At the transition-state theory on rev-vdW-DF2//r2SCAN+rVV10 level, tetrakis(tert-butoxo)hafnium adsorbed on a full inhibitor layer of acetylacetone (enol) (bound by Hacac → C5H7O2* + ½ H2; 2.7 per nm²), less one molecule per cell, on bare tungsten(110) (supercell area 1.48 nm², p_gas = 10 Pa) (remark: not checked against measurements; its electronic state is in doubt; with estimated vibrations) shows a log10(θ) at adsorption-desorption equilibrium for the intact molecule, 250 °C, reactions ignored of -9.5.

At the transition-state theory on optB88-vdW//r2SCAN+rVV10 level, Mo(CO)6 adsorbed on NH/TiN(111) (1 ML, adsorbed at the next-layer N sites) (supercell area 0.93 nm², p_gas = 10 Pa) (remark: not checked against measurements) shows a log10(θ) at adsorption-desorption equilibrium for the intact molecule, 250 °C, reactions ignored of -8.0.

At the transition-state theory on r2SCAN+rVV10 level, tetrakis(dimethylamido)hafnium adsorbed on a full inhibitor layer of pyridine (bound by pyridine → pyridine*; 2.5 per nm²) on bare ruthenium(0001) (supercell area 1.57 nm², p_gas = 10 Pa) (remark: not checked against measurements; with estimated vibrations) shows a log10(θ) at adsorption-desorption equilibrium for the intact molecule, 250 °C, reactions ignored of -6.9.

At the transition-state theory on optB88-vdW//r2SCAN+rVV10 level, bis(cyclopentadienyl)dimethylhafnium adsorbed on a full inhibitor layer of butylphosphonic acid (bound by BuPO3H2 + OH* → PC4H10O3* + H2O; 3.4 per nm²) on a-SiO2 (4.1 OH/nm²) (supercell area 1.45 nm², p_gas = 10 Pa) (remark: not checked against measurements; one patch of a glass that a learned potential made; the slab has a lower form; with estimated vibrations) shows a log10(θ) at adsorption-desorption equilibrium for the intact molecule, 250 °C, reactions ignored of -5.2.

According to transition-state theory on r2SCAN+rVV10, butanethiol adsorbed on H/Si(110) (1 H on each first-layer Si) (supercell area 1.25 nm², p_gas = 10 Pa) (remark: not checked against measurements) has a log10(θ) at adsorption-desorption equilibrium for the intact molecule, 250 °C, reactions ignored of -9.4.

At the transition-state theory on r2SCAN+rVV10 level, diethyl disulfide adsorbed on bare Mo(110) (1.12 nm² cell, gas at 10 Pa) shows a log10(θ) at adsorption-desorption equilibrium for the intact molecule, 250 °C, reactions ignored of 0.0.

At the transition-state theory on r2SCAN+rVV10 level, HfCl4 adsorbed on a full inhibitor layer of bis(dimethylamino)dimethylsilane (bound by SiMe2(NMe2)2 + H* → SiC4H12N* + C2H7N; 1.8 per nm²), less one molecule per cell, on amorphous Al2O3 with 7.2 OH per nm² (1.11 nm² cell, gas at 10 Pa) (remark: not checked against measurements; one patch of a glass that a learned potential made; the slab has a lower form; with estimated vibrations) shows a log10(θ) at adsorption-desorption equilibrium for the intact molecule, 250 °C, reactions ignored of 0.0.

At the transition-state theory on HSE06-D3(BJ)//r2SCAN+rVV10 level, HfI4 adsorbed on a-Si3N4 with 4.3 NH2/nm² and 4.3 NH/nm² (supercell area 1.16 nm², p_gas = 10 Pa) (remark: not checked against measurements; includes a surface proton's move; one patch of a glass that a learned potential made; the slab has a lower form) shows a log10(θ) at adsorption-desorption equilibrium for the intact molecule, 250 °C, reactions ignored of 0.0.

According to transition-state theory on r2SCAN+rVV10, RuO4 adsorbed on a full inhibitor layer of butylamine (bound by BuNH2 → C4H10N* + ½ H2; 6.1 per nm²) on bare copper(111) (supercell area 1.48 nm², p_gas = 10 Pa) (remark: not checked against measurements; it binds more strongly between the inhibitors; the adsorbed precursor is ionized, so this holds only at about one per cell; with estimated vibrations) has a log10(θ) at adsorption-desorption equilibrium for the intact molecule, 250 °C, reactions ignored of -4.0.

At the transition-state theory on HSE06-D3(BJ)//r2SCAN+rVV10 level, (cyclopentadienyl)tris(dimethylamido)hafnium adsorbed on a full inhibitor layer of aniline (bound by aniline + OH* → C6H6N* + H2O; 4.2 per nm²) on a-HfO2 (6.7 OH/nm²) (supercell area 1.19 nm², p_gas = 10 Pa) (remark: not checked against measurements; one patch of a glass that a learned potential made; with estimated vibrations) shows a log10(θ) at adsorption-desorption equilibrium for the intact molecule, 250 °C, reactions ignored of -8.5.

According to transition-state theory on rev-vdW-DF2//r2SCAN+rVV10, tricarbonyl(trimethylenemethane)ruthenium adsorbed on a full inhibitor layer of butanethiol (bound by BuSH + OH* → C4H9S* + H2O; 2.7 per nm²) on amorphous TiO2 with 4.1 OH per nm² (1.46 nm² cell, gas at 10 Pa) (remark: not checked against measurements; one patch of a glass that a learned potential made; with estimated vibrations) has a log10(θ) at adsorption-desorption equilibrium for the intact molecule, 250 °C, reactions ignored of -8.2.

According to transition-state theory on rev-vdW-DF2//r2SCAN+rVV10, HfCl4 adsorbed on a full inhibitor layer of butylphosphonic acid (bound by BuPO3H2 + OH* → PC4H10O3* + H2O; 4.7 per nm²), less one molecule per cell, on a-Ta2O5 (4.7 OH/nm²) (supercell area 1.27 nm², p_gas = 10 Pa) (remark: not checked against measurements; one patch of a glass that a learned potential made; the reference layer relaxed to a lower form; the slab has a lower form; with estimated vibrations) has a log10(θ) at adsorption-desorption equilibrium for the intact molecule, 250 °C, reactions ignored of -0.5.